Simulation summary

We ran PBEsol on the band of the O-H stretch of weakly hydrogen-bonded OH bonded to Si (one mode per cell) at the reacting site after the step O-H* + Mo(NMe2)4 → O-Mo(NMe2)3* + HNMe2 on hydroxylated α-cristobalite SiO2(101) (single silanols, 4.9 OH/nm²) (1.6 nm² cell) (remark: not checked against measurements; the product may have lower forms) and found that its integrated IR absorption intensity per cell, polarised along the surface normal is 0.2 km/mol.